| Formula | Symmetry | Theory | Least direct gap within one spin by G0W0 from HSE06 [eV] | Splitting of the conduction edge between the spins by G0W0 from HSE06 [eV] | Band gap by G0W0 from HSE06 [eV] | Splitting of the valence edge between the spins by G0W0 from HSE06 [eV] |
|---|---|---|---|---|---|---|
| CsFeO2 | Fd-3m | G0W0 from HSE06 | 6.01 | 0.00 | 5.66 | 0.00 |
| NiCO3 (nickelous carbonate) | #167 | G0W0 from HSE06 | 6.89 | 0.00 | 6.89 | 0.00 |
| RbLiMnO2 | #38 | G0W0 from HSE06 | 3.05 | 0.00 | 2.78 | 0.00 |
| MnF3 (manganic fluoride) | #15 | G0W0 from HSE06 | 4.12 | 2.37 | 4.12 | 3.32 |
| AgMnF6 | #2 | G0W0 from HSE06 | 4.28 | 2.18 | 4.20 | 0.24 |